Calculated properties

Ba2ZnFeO6 [#225] | r²SCAN+U | Ba 5p PDOS per atom integrated over occupied states: 5.9 | normalized first moment of the occupied Ba 5p projected density of states about EF: -9.87 eV | Zn 3d PDOS per atom integrated over occupied states: 9.9 | normalized first moment of the occupied Zn 3d projected density of states about EF: -5.19 eV | Fe 3d PDOS per atom integrated over occupied states: 5.7 | normalized first moment of the occupied Fe 3d projected density of states about EF: -5.15 eV
C34H31NO2 [#1] | r²SCAN+rVV10 | N 2p PDOS per atom integrated over occupied states: 3.6 | VBM-referenced center of mass of the occupied N 2p partial DOS: -3.38 eV
Rb2LiIrF6 [#225] | DFT (r2SCAN) | Rb 4p PDOS per atom integrated over occupied states: 6.0 | VBM-referenced center of mass of the occupied Rb 4p partial DOS: -9.60 eV | Ir 5d PDOS per atom integrated over occupied states: 7.0 | VBM-referenced center of mass of the occupied Ir 5d partial DOS: -1.84 eV | F 2p PDOS per atom integrated over occupied states: 5.7 | VBM-referenced center of mass of the occupied F 2p partial DOS: -4.71 eV
KInS2 [C2/c] | r²SCAN+rVV10 | K 3p PDOS per atom integrated over occupied states: 6.0 | VBM-referenced center of mass of the occupied K 3p partial DOS: -12.69 eV | In 5s PDOS per atom integrated over occupied states: 0.9 | VBM-referenced center of mass of the occupied In 5s partial DOS: -5.76 eV | In 5p PDOS per atom integrated over occupied states: 1.6 | S 3p PDOS per atom integrated over occupied states: 4.9
BaMg2CrN4 [#31] | DFT (r2SCAN) | Ba 5p PDOS per atom integrated over occupied states: 5.9 | VBM-referenced center of mass of the occupied Ba 5p partial DOS: -11.55 eV | Cr 3d PDOS per atom integrated over occupied states: 4.3 | VBM-referenced center of mass of the occupied Cr 3d partial DOS: -3.49 eV | N 2p PDOS per atom integrated over occupied states: 4.5 | VBM-referenced center of mass of the occupied N 2p partial DOS: -2.28 eV
Mg15Ga [P-6m2] | DFT (r2SCAN) | Ga 4s PDOS per atom integrated over occupied states: 1.8 | normalized first moment of the occupied Ga 4s projected density of states about EF: -6.06 eV | Ga 4p PDOS per atom integrated over occupied states: 3.6 | normalized first moment of the occupied Ga 4p projected density of states about EF: -2.61 eV
PbAcInCl6 [#102] | r²SCAN+rVV10 | Ac 6d PDOS per atom integrated over occupied states: 1.5 | Ac 5f PDOS per atom integrated over occupied states: 0.4 | VBM-referenced center of mass of the occupied Ac 5f partial DOS: -2.52 eV | Cl 3p PDOS per atom integrated over occupied states: 5.4 | VBM-referenced center of mass of the occupied Cl 3p partial DOS: -2.69 eV
PdPt3Ga2 [Pmc21] | DFT (r2SCAN) | Pd 4d PDOS per atom integrated over occupied states: 9.3 | normalized first moment of the occupied Pd 4d projected density of states about EF: -3.01 eV | Pt 5d PDOS per atom integrated over occupied states: 9.0 | normalized first moment of the occupied Pt 5d projected density of states about EF: -3.41 eV | Ga 4s PDOS per atom integrated over occupied states: 1.1 | normalized first moment of the occupied Ga 4s projected density of states about EF: -7.59 eV
Zr2PtGe2 [#127] | DFT (r2SCAN) | Ge 4p PDOS per atom integrated over occupied states: 2.9 | normalized first moment of the occupied Ge 4p projected density of states about EF: -4.27 eV
NiAl2Si [#164] | DFT (r2SCAN) | Ni 3d PDOS per atom integrated over occupied states: 8.9 | normalized first moment of the occupied Ni 3d projected density of states about EF: -2.90 eV | Al 3p PDOS per atom integrated over occupied states: 2.1 | normalized first moment of the occupied Al 3p projected density of states about EF: -4.16 eV | Si 3p PDOS per atom integrated over occupied states: 3.0 | normalized first moment of the occupied Si 3p projected density of states about EF: -3.92 eV
Ti3Fe2Ga3 [P-62m] | DFT (r2SCAN) | Ga 4p PDOS per atom integrated over occupied states: 2.4 | normalized first moment of the occupied Ga 4p projected density of states about EF: -3.25 eV
Ti3VGe2C2 [#156] | DFT (r2SCAN) | Ti 3d PDOS per atom integrated over occupied states: 2.9 | normalized first moment of the occupied Ti 3d projected density of states about EF: -2.73 eV | V 3d PDOS per atom integrated over occupied states: 3.9 | normalized first moment of the occupied V 3d projected density of states about EF: -2.57 eV | Ge 4s PDOS per atom integrated over occupied states: 1.5 | normalized first moment of the occupied Ge 4s projected density of states about EF: -8.85 eV
Sr2Au3Zn4Bi [P-4m2] | DFT (r2SCAN) | Bi 6p PDOS per atom integrated over occupied states: 4.3 | normalized first moment of the occupied Bi 6p projected density of states about EF: -3.23 eV
Ba2NiPt4Ge3 [P-4m2] | DFT (r2SCAN) | Ba 5p PDOS per atom integrated over occupied states: 6.0 | normalized first moment of the occupied Ba 5p projected density of states about EF: -13.10 eV | Ni 3d PDOS per atom integrated over occupied states: 8.8 | normalized first moment of the occupied Ni 3d projected density of states about EF: -1.63 eV | Pt 5d PDOS per atom integrated over occupied states: 9.1 | normalized first moment of the occupied Pt 5d projected density of states about EF: -3.45 eV
β-cupric pyrophosphate [#12] | DFT (r2SCAN) | Cu 3d PDOS per atom integrated over occupied states: 9.2 | VBM-referenced center of mass of the occupied Cu 3d partial DOS: -1.78 eV | P 3p PDOS per atom integrated over occupied states: 1.1 | VBM-referenced center of mass of the occupied P 3p partial DOS: -6.36 eV | O 2p PDOS per atom integrated over occupied states: 5.1 | VBM-referenced center of mass of the occupied O 2p partial DOS: -3.90 eV
YGa2Al2 [#139] | DFT (r2SCAN) | Al 3p PDOS per atom integrated over occupied states: 2.0 | normalized first moment of the occupied Al 3p projected density of states about EF: -4.55 eV
Ag2ZnIn2S5 [#8] | DFT (r2SCAN) | In 5p PDOS per atom integrated over occupied states: 1.5 | S 3p PDOS per atom integrated over occupied states: 4.9 | VBM-referenced center of mass of the occupied S 3p partial DOS: -3.33 eV
CrMnPtZn [#216] | DFT (r2SCAN) | Cr 3d PDOS per atom integrated over occupied states: 5.1 | normalized first moment of the occupied Cr 3d projected density of states about EF: -2.46 eV | Mn 3d PDOS per atom integrated over occupied states: 5.5 | normalized first moment of the occupied Mn 3d projected density of states about EF: -3.32 eV | Pt 5d PDOS per atom integrated over occupied states: 9.2 | normalized first moment of the occupied Pt 5d projected density of states about EF: -4.01 eV
NbNi4Ga [#12] | DFT (r2SCAN) | Ga 4p PDOS per atom integrated over occupied states: 2.6 | normalized first moment of the occupied Ga 4p projected density of states about EF: -3.95 eV
zinc orthotellurate [#15] | DFT (r2SCAN) | O 2p PDOS per atom integrated over occupied states: 5.2 | VBM-referenced center of mass of the occupied O 2p partial DOS: -2.93 eV
SrZnGaAl2 [#107] | DFT (r2SCAN) | Al 3p PDOS per atom integrated over occupied states: 2.5 | normalized first moment of the occupied Al 3p projected density of states about EF: -3.25 eV
Sc5MnCu4 [#123] | DFT (r2SCAN) | Sc 3d PDOS per atom integrated over occupied states: 2.0 | normalized first moment of the occupied Sc 3d projected density of states about EF: -1.81 eV | Mn 3d PDOS per atom integrated over occupied states: 5.5 | normalized first moment of the occupied Mn 3d projected density of states about EF: -3.13 eV | Cu 3d PDOS per atom integrated over occupied states: 9.7 | normalized first moment of the occupied Cu 3d projected density of states about EF: -3.36 eV
Sr3Co2O6 [#12] | r²SCAN+U | Co 3d PDOS per atom integrated over occupied states: 6.9 | VBM-referenced center of mass of the occupied Co 3d partial DOS: -4.72 eV | O 2p PDOS per atom integrated over occupied states: 5.2 | VBM-referenced center of mass of the occupied O 2p partial DOS: -2.39 eV
CuScOSe [#129] | DFT (r2SCAN) | Cu 3d PDOS per atom integrated over occupied states: 9.8 | VBM-referenced center of mass of the occupied Cu 3d partial DOS: -2.24 eV | Sc 3d PDOS per atom integrated over occupied states: 1.3 | VBM-referenced center of mass of the occupied Sc 3d partial DOS: -4.72 eV | O 2p PDOS per atom integrated over occupied states: 4.9 | VBM-referenced center of mass of the occupied O 2p partial DOS: -4.87 eV